crystal	method	remark	result
I4/mmm In(101) grown on P-3m1 MgI₂(0001)	r²SCAN+rVV10	this method failed a lab check: work of separation	work of separation 0.245 J/m²
Fm-3m KCl(100) grown on F-43m ScNiBi(100)	r²SCAN+rVV10	-	work of separation 0.601 J/m²; shortest distance across 2.57 Å; interface dipole -2.47 eV
I4/mmm In(101) grown on Fd-3m CoCr₂O₄(111)	r²SCAN+rVV10	this method failed a lab check: work of separation	work of separation 1.32 J/m²
F-43m CdS(110) grown on Fd-3m Gd₂Ti₂O₇(110)	r²SCAN+rVV10	-	work of separation 0.487 J/m²; shortest distance across 2.19 Å; interface dipole 0.807 eV
Pm-3m TiRu(100) grown on Fm-3m MgO(100), lattice match 2	r²SCAN+rVV10	this method failed a lab check: work of separation	work of separation 2.55 J/m²
C2/m NiPS₃(001) grown on P6₃/mmc K₃P(10-10)	r²SCAN+rVV10	-	work of separation 0.472 J/m²; shortest distance across 3.08 Å; interface dipole 2.77 eV
Fm-3m NaCl(100) grown on R3m CsGeI₃(11-20)	r²SCAN+rVV10	-	work of separation 0.100 J/m²; shortest distance across 3.42 Å; interface dipole 0.0335 eV
Fm-3m Pt(110) grown on Pm-3m NbIr₃(110), lattice match 3	r²SCAN+rVV10	-	work of separation 6.59 J/m²; shortest distance across 2.73 Å; contact potential 1.54 eV
Pnma NaMgF₃(010) grown on Pnma BaCO₃(101)	r²SCAN+rVV10	-	work of separation 0.795 J/m²; shortest distance across 2.07 Å; interface dipole 0.872 eV
Fm-3m Pt(111) grown on Pnna SnWO₄(010)	r²SCAN+rVV10	this method failed a lab check: work of separation	work of separation 1.46 J/m²
P63/mmc Zr(0001) on F-43m BAs(111)A, fit 3	r²SCAN+rVV10	this method failed a lab check: work of separation	work of separation 3.76 J/m²
Fm-3m SrCl2(110) on R-3m Sr2NI(0001)	r²SCAN+rVV10	-	work of separation 0.187 J/m²; shortest distance across 3.52 Å; interface dipole 0.394 eV
Re(0001)/bixbyite-type In₂O₃(110) interface	r²SCAN+rVV10	this method failed a lab check: a work of adhesion's change between two substrates	work of separation 2.25 J/m²; work of adhesion (at most twice the metal's surface energy) 2.25 J/m²; contact angle 107 degrees
Fm-3m BaF₂(111) grown on R-3 Zn₂SiO₄(12-3-1), lattice match 2	r²SCAN+rVV10	-	work of separation 0.826 J/m²; shortest distance across 1.95 Å; interface dipole -1.10 eV
Fm-3m RbF(100) grown on Fd-3m Ge(100)	r²SCAN+rVV10	-	work of separation 0.516 J/m²; shortest distance across 2.38 Å; interface dipole -3.13 eV
Pm-3m MgAg(100) on Fm-3m ZrN(100)	r²SCAN+rVV10	-	work of separation 2.15 J/m²; shortest distance across 2.18 Å; contact potential 1.31 eV